Simulation summary

With HSE, we obtain for an O atom (bonded to 3 Hf at 2.04 to 2.36 Å; 4.7 Å from the defect's centre; 3.3 Å into the amorphous HfO2 from the other interface) at an O vacancy (charge 0; 4.1 Å into the amorphous HfO2 from the interface) in a stack of HfO2 on Al2O3 (both amorphous) (remark: one small model of the interface) an intrinsic-atomic-orbital (IAO) charge of O (ground state) of -0.78 e.

Calculations on a 4-atom Mn cluster on the bare, p(2×2)-reconstructed Si(100) surface with buckled dimers (lowest form found, unreacted with the surface) with rev-vdW-DF2 (remark: the same calculation in r2SCAN+rVV10 missed its lab check; its magnetic state differs between methods; the flat form isn't level) yield a binding energy per atom against free atoms (positive if bound) of 3.11 eV.

Calculations on the prereaction complex for gas-phase formation of Ir(OH)4F2 and HF from Ir(OH)3F3 and H2O by protonolysis (quartet) with PW6B95-D3(BJ)//ωB97X-D3(BJ) (remark: not checked against measurements; strong spin-orbit coupling is left out) yield an enthalpy at 298 K relative to the separated reactants of -42.9 kJ/mol.

With r2SCAN+rVV10, we obtain for the band of the scissor of NH2 bonded to Si (4 modes per cell) at the reacting site before the step N-H* + HfCl4 → N-HfCl3* + HCl on amorphous Si3N4 surface terminated with 4.3 NH2 and 4.3 NH groups per nm² (1.2 nm² cell) (remark: not checked against measurements; one small patch, and a learned potential made the glass) an infrared intensity (per cell, field normal to the surface) of 97 km/mol.

With rev-vdW-DF2 on r2SCAN+rVV10 geometries, we obtain for the reaction Si-C + CH3OH → Si-OCH3 + H-C of one molecule with one Si-C bond in amorphous organosilicate dielectric (SiCOH) with a CH2 bridge fraction of 0.25 (model composition Si32C16O48H32) (at one 1.85 Å bond picked as typical, with the attacked Si bonded to 2 O and 2 C, and the leaving C to 2 H and 2 Si at angles of 109°, 109° and 110° to the bond) (remark: barely checked against measurements; the glass is a bond-switching model; probably about 0.2 eV too low, to judge by coupled cluster on molecules) a transition-state energy (relative to the free gas and the empty glass) of 1.83 eV and an activation barrier (from the molecule's lowest state beside the bond) of 1.91 eV.

Calculations on the Sr–Nb complex (Sr_Hf–Nb_Hf) in monoclinic HfO2 (No. 14) (charge 0, spin 1/2, about C1 symmetry, nucleus: Nb with 7 O at 1.83 to 2.27 Å, part of the defect, 3.87 Å from the atom with the most spin) with PBEsol on HSE06 geometries (remark: transition-metal guests' couplings missed their lab check; this charge is never the stable one) yield an isotropic ⁹³Nb hyperfine coupling a of -0.38 MHz and an axial ⁹³Nb hyperfine coupling b (A∥ = a + 2b) of 0.20 MHz.

Calculations on the reaction HI* → H* + I* on Ru(0001) precovered with 1.3 hfac per nm² (1.59 nm² cell, hfac: hexafluoroacetylacetonate) with RPBE//rev-vdW-DF2 (remark: any barrier to entering the layer is left out; the saddle is mainly another motion than the bond's breaking) yield an energy of the transition state relative to the gas-phase reactant of -0.14 eV.

With DFT-LDA, we obtain for tetragonal (P42/nmc) ZrO2 with Gd on 12.5% of the cation sites and compensating vacancies on 3.12% of the O sites (clamped to the polar phase's (001) plane at +2% biaxial strain, in its own lowest orientation, one quasi-random Zr28Gd4O62 cell) (remark: the same calculation in r2SCAN+rVV10 missed its lab check; a more distorted form of the stress-free polar phase is lower; the tetragonal cell is distorted, and is tetragonal only on average) an energy relative to the polar Pca21 film of -22.8 meV per formula unit.